{"formula": "sapphire (aluminum oxide)", "case": "defect pair of Zn replacing Al and Si replacing Al, charge +1, spin 1/2, about C1 symmetry, nucleus: Al with 6 O at 1.85 to 1.97 Å, 1.86 Å from the atom with the most spin", "xc": "PBEsol on HSE06 geometries", "²⁷Al C_Q [MHz]": 2.99, "spin-up minus spin-down electron count in the atom's Voronoi cell [electrons]": -0.002}